With SevenNet-0 (machine-learned potential), we obtain for ZrTi3Co4Si4 in No. 107 (remark: doubtful: it relaxed to a cell whose proportions differ from the given one's by over 8%) a V/N of 13.8 Å3/atom.